AM05 gives CrB in Cmcm a lowest zone-center optical phonon frequency (negative if imaginary) of 287.2 cm⁻¹. PBEsol predicts that Na3LiTe2 in P-4m2 has a stiffness matrix element C13 of 14.02 GPa, a stiffness matrix element C33 of 36.62 GPa, a stiffness matrix element C44 of 10.15 GPa, a VRH Poisson's ratio of 0.285, a polycrystalline longitudinal sound velocity of 3.410 km/s and a polycrystalline transverse sound velocity of 1.869 km/s. PBEsol predicts that Pb8S3Se4Te in No. 160 has a lowest zone-center optical phonon frequency (negative if imaginary) of 22.77 cm⁻¹. MACE-MPA-0 (machine-learned potential) predicts that Ge2Si3C2 in R3m has a polycrystalline shear modulus in the Voigt-Reuss-Hill approximation of 48.45 GPa, a Young's modulus (Voigt–Reuss–Hill average) of 127.8 GPa, a stiffness matrix element C11 of 166.2 GPa, a stiffness matrix element C12 of 67.72 GPa, a stiffness matrix element C13 of 89.63 GPa and a stiffness matrix element C33 of 268.2 GPa.